N12-SX run on CaAl2P2 in #166, at the lattice parameters of CaAl2As2 finished: calculated smallest direct gap = 1.964 eV